Computed values

Task: estimate the r2SCAN meta-GGA result for an O atom (bonded to 1 In and 2 Ga at 1.86 to 2.17 Å) in low-density a-InGaZnO4 (ρ = 5.24 g/cm³) (defect-free quenched configuration #3) (remark: such values missed their lab check; a learned potential made the glass).
Answer: ¹⁷O NMR quadrupolar coupling parameter C_Q 2.93 MHz and η (EFG) 0.42